First-principles data

1. tetragonal La₄Y₄BiSb₃ [I4mm]: r2SCAN+D3(BJ)+SOC average DOS within approximately ±0.4 eV of the Fermi level 0.900 states/eV per atom, alloy formation enthalpy from the P4/nmm parent compounds LaYBi and LaYSb 0.913 meV/atom
2. monoclinic Ag₂HgSiSe₃Te [Cm]: HISS+SOC calculated Eg (direct) 1.111 eV
3. NbW6Al [C2/m]: MS-B86bl average DOS within approximately ±0.4 eV of the Fermi level 0.628 states/eV per atom
4. IrCo4Al5 [P4/mmm], (110) surface, 4.1 Å film: DFT (PBEsol) work function Φ 4.87 eV
5. GaAl6NP6 [Cm], Cd substituting for Al (site 2 of 6), 1 in 18: HSE06 hybrid DFT calculated largest eigenvalue gap in the neighborhood of the Fermi level 1.258 eV, calculated highest occupied to lowest unoccupied eigenvalue gap 0.000 eV
6. monoclinic In₂AlAsSb₂ [Pm], neutral aluminum antisite on the arsenic site (Al_{As}) (next to 2 Al and 2 In), 24-atom cell, from the pure elements: DFT (PBEsol) (remark: doubtful) E_f 2.01 eV
7. Ga3AlP2Sb2 [C2], neutral Ga-on-Sb antisite, 32-atom cell, from the pure elements: PET-OMat-S (machine-learned potential) E_f 1.39 eV
8. trigonal GaAl₃P₂As₂ [P3m1], neutral aluminum monovacancy (V_{Al}) (next to 1 As and 3 P), 32-atom cell: HSE06 hybrid DFT (remark: doubtful) net spin magnetization integrated over the cell 0.500 μ_B, highest spin moment of any atom 0.051 μ_B
9. La₂C₂O, thin film exposing the (010) face, about 9 Å thick (on the ordered crystal's own axes), with N for the outermost C: DFT (PBEsol) work function Φ 1.79 eV
10. monoclinic TiNiSi₄ [C2/m]: rev-vdW-DF2 average DOS within approximately ±0.4 eV of the Fermi level 0.356 states/eV per atom
11. cubic RhBiSe [P2₁3], (001) surface plane, 6.3 Å film: MS1 (remark: doubtful: it includes the strain energy of another functional's geometry) surface energy γ 0.74 J/m²
12. monoclinic Mg₂Cd₃S₂Se₃ [Cm], (010) surface plane, 6.3 Å film: HISS calculated bandgap energy 3.40 eV
13. orthorhombic Ag₃Au₅Sn [Imm2]: r2SCAN meta-GGA formation energy per atom -0.05 eV/atom
14. tetragonal Sc₂Pt₂In [P4/mbm], neutral scandium monovacancy (V_{Sc}), 30-atom cell: HISS average DOS within approximately ±0.4 eV of the Fermi level 0.445 states/eV per atom
15. tetragonal ScIrAu₂ [P4/mmm], neutral scandium monovacancy (V_{Sc}), 32-atom cell, from the pure elements: r2SCAN meta-GGA E_f 4.26 eV
16. monoclinic RbKScSbTe₄ [P2/m]: DFT (PBEsol) volume per atom 34.0 Å^3/atom
17. monoclinic YWO₄ [C2/c]: OFR2 average DOS within approximately ±0.4 eV of the Fermi level 0.459 states/eV per atom
18. monoclinic Ga₇As₃Sb₄ [Cm], gallium-site lead (Pb_{Ga}) (site 5 of 7), 1 in 21: BEEF-vdW substitution energy E_sub 1.34 eV
19. cubic BeCd₃S₄ [P4̄3m]: HSE06 hybrid DFT calculated largest eigenvalue gap in the neighborhood of the Fermi level 2.751 eV, calculated highest occupied to lowest unoccupied eigenvalue gap 2.751 eV
20. trigonal ordered Bi₂Se₀.₅S₀.₅ [P3̄m1], selenium-site iodine (I_{Se}), 1 in 6: HSE06 hybrid DFT (remark: doubtful: it includes the strain energy of another functional's geometry) substitution energy E_sub -0.75 eV
21. orthorhombic Ba₂Pt₃PdGa₄ [C222]: r2SCAN meta-GGA unit-cell parameter a 6.345 Å, b-axis length 6.365 Å, c-axis lattice parameter 10.41 Å
22. tetragonal TiPdAu [I4mm], (110) surface plane, 9.4 Å film: HSE06 hybrid DFT work function Φ 4.64 eV
23. tetragonal BaMnCoP₂ [I4̄m2]: PET-OMat-S (machine-learned potential) volume per atom 18.4 Å^3/atom
24. CdI2-type silicon disulfide [P3̄m1]: evGW@r2SCAN calculated largest eigenvalue gap in the neighborhood of the Fermi level 2.847 eV, calculated highest occupied to lowest unoccupied eigenvalue gap 2.847 eV
25. monoclinic ordered MoS₁.₅Te₀.₅ [C2/m], ultrathin sheet, 1 layer: rVV10 formation energy per atom -0.66 eV/atom
26. monoclinic YGaI₄ [C2/m], ultrathin sheet, 2 layers: r2SCAN+rVV10 energy of cleavage 0.18 J/m²
27. Mg3ZrIr4 [Im-3m], neutral Mg vacancy, 32-atom cell: HSE06 hybrid DFT (remark: doubtful: the average over energy may be far from the value at the Fermi level itself, and can even change the other way) average DOS within approximately ±0.4 eV of the Fermi level 0.288 states/eV per atom
28. orthorhombic La₂Cu₅PdNi₄ [Cmmm]: DFT (PBEsol) average DOS within approximately ±0.4 eV of the Fermi level 0.520 states/eV per atom, alloy formation enthalpy from the P6/mmm parent compounds LaPd₃Ni₂ and LaCu₃Ni₂ -22.68 meV/atom
29. MnFe4Co3 [R-3m], neutral Mn vacancy, 32-atom cell, from the pure elements: SevenNet-0 (machine-learned potential) E_f 0.88 eV
30. Fe₂NiTe₂, iron-site cobalt (Co_{Fe}) in a sheet, 1 in 8: DFT (PBEsol) substitution energy E_sub -0.03 eV
31. triclinic La₈Ga₂Si [P1̄], neutral interstitial gallium (Gaᵢ), 33-atom cell, from the pure elements: HSE06 hybrid DFT (remark: doubtful: it includes the strain energy of another functional's geometry) E_f -0.72 eV
32. tetragonal Sc₄ZrRh₅ [P4/mmm]: PET-OMat-S (machine-learned potential) lowest optical-branch frequency at the BZ center (negative for an imaginary mode) 52.00 1/cm